As measured, Nb2C (β, hexagonal) has a formation enthalpy of -195.1 kJ/mol (298 K).
Q: What does r2SCAN give for Nb2C (space group Pbcn)?
A: The formation energy is -0.57 eV/atom.

Experimentally, WGd2O6 (C2/c) has a formation enthalpy of -2824 kJ/mol.
Q: What does r2SCAN give for monoclinic WGd2O6?
A: The formation energy is -3.25 eV/atom.

Task: estimate the r²SCAN+rVV10 result for C4H3N3O4 (space group P21/c).
Answer: formation energy -0.42 eV/atom

Task: estimate the r2SCAN result for PdFeHf2 (space group P4/mmm).
Answer: formation energy -0.35 eV/atom

Q: What does r²SCAN+rVV10 give for C9H14F5PSe (space group P-1)?
A: The formation energy is -0.48 eV/atom.

Q: What does r2SCAN give for SrZn2In3 (space group C2/m)?
A: The formation energy is -0.28 eV/atom.

Task: estimate the r2SCAN result for Zn3Pt2RhZrY2 (space group Amm2).
Answer: formation energy -0.88 eV/atom

Q: What does r2SCAN give for AuIr3Y4 (space group P4/mmm)?
A: The formation energy is -0.89 eV/atom.